DFT results

HSE06 gives an O-on-Ge antisite in cubic inverse perovskite Ca3GeO (remark: further charges may be stable) a (0/+1) level relative to the valence band maximum of 0.23 eV and a (0/+1) level's depth below the conduction band minimum of 0.25 eV.

r2SCAN gives ScPtCu2 [Pmmn] an EFG Vzz (Pt) of 32.7 ×10²¹ V/m² and a Pt-site field-gradient asymmetry parameter of 0.11.

r2SCAN predicts that SrMn2AsN2 [P-1] has a magnitude of the As quadrupole coupling constant of 50.6 MHz and a highest-frequency As NQR line of 26.8 MHz.

r2SCAN + SOC gives Sc2Co2Al [Cmmm] a magnetocrystalline anisotropy coefficient of 0.038 MJ/m³, a MCA energy of 0.0099 meV per magnetic atom, a magnetic anisotropy field HK of 0.40 T, a dimensionless magnetic hardness (κ) of 0.91 and a theoretical maximum energy product of 12 kJ/m³.

r2SCAN+rVV10 with HSE06 band edges gives cubic PbS (100) grown on hexagonal Al5C3N (0001) (remark: this method missed its lab check) a barrier height for electrons going from Al5C3N to PbS of -1.77 eV.

r2SCAN gives Ba6GaN [R-3] a plasma frequency of 0.59 eV, a Fermi-surface rms average of vF of 1.73 ×10⁵ m/s, a bulk resistivity × electron mean free path of 266 ×10⁻¹⁶ Ω m², a lowest free-carrier plasma energy of 0.54 eV, a maximum plasma frequency of 0.69 eV and a resistivity × MFP along the best axis of 207 ×10⁻¹⁶ Ω m².

r2SCAN with HSE06 band edges predicts that a substitutional Ta impurity at the W site in W2O3(PO4)2 [Pnma] (Wyckoff position 4c at (0.2, 0.25, 0.6), growth conditions giving the defect its lowest formation energy) has a defect formation energy of the +2 charge state for EF at the valence band edge of -0.06 eV, a defect formation energy of the 0 charge state for EF at the valence band edge of 2.36 eV and a defect formation energy of the -1 charge state for EF at the valence band edge of 4.03 eV.

HSE06 gives a substitutional C impurity at the O site next to a substitutional Ba impurity at the Hf site in baddeleyite-type HfO2 (remark: Ba_Hf–C_O(-2) is lower with its parts further apart) a total magnetic moment in charge state -2 of 0 μ_B.

r2SCAN predicts that Sc3Ni2Au [P4/mmm] has an EFG Vzz (Au) of -7.18 ×10²¹ V/m² and an Au-site field-gradient asymmetry parameter of 0.00.

r2SCAN gives a substitutional F impurity at the N site in non-crystalline SiNO (atomic ratio Si:N:O = 40:40:20) (avg. over sites, EF = 0 at the VBM, F2 and N2 molecule references) (remark: the same calculation in HSE06 failed its lab check in oxides; a learned potential made the glass; a lower structure may be missing) a defect formation energy E_f in the +2 charge state of -2.64 eV, a defect formation energy E_f in the +1 charge state of -1.34 eV and a defect formation energy E_f in the 0 charge state of -0.50 eV.

r2SCAN+rVV10 with HSE06 band edges gives cubic K2Se (110) grown on tetragonal Bi2O2Se (103) a barrier height for electrons going from Bi2O2Se to K2Se of 1.49 eV.

r2SCAN gives iridium-193 Mössbauer spectra of Ni2IrSe4 [Imma] an Ir quadrupole splitting of -1.45 mm/s, an EFG Vzz (Ir) of -9.35 ×10²¹ V/m² and an Ir-site field-gradient asymmetry parameter of 0.14.

r2SCAN predicts that SrZnPu2N4 [Cmcm] has a Bader partial charge averaged over Sr sites of 1.50 e, a Bader partial charge averaged over Zn sites of 0.92 e, a Bader partial charge averaged over Pu sites of 2.00 e and a Bader partial charge averaged over N sites of -1.60 e.

r2SCAN + SOC predicts that MoFe2Rh5 [I4/mmm] has an orbital moment μL of Fe for spins parallel to the c axis of 0.057 μ_B and an orbital contribution to the Fe magnetic moment with spins oriented along the a axis of 0.062 μ_B.

r2SCAN+U+rVV10 predicts that Fe2(C2O4)(HPO4)2·2H2O [P-1] (300 K) has a phonon thermal conductivity of 3.2 W/(m·K), an isotopically pure lattice thermal conductivity of 3.2 W/(m·K), a lattice thermal conductivity κL for 100 nm grains of 2.4 W/(m·K), a thermal diffusivity of the lattice of 1.4 mm²/s and an anharmonic linewidth/frequency (heat-capacity-weighted, %) of 3.2.

r2SCAN predicts that LiAg3Ir2O6 [C2/m] has an EFG Vzz (Li) of 0.01 ×10²¹ V/m², an EFG Vzz (Ir) of -4.27 ×10²¹ V/m², an Ir-site field-gradient asymmetry parameter of 0.74, a magnitude of the Ir quadrupole coupling constant of 84.3 MHz and a highest-frequency Ir NQR line of 45.9 MHz.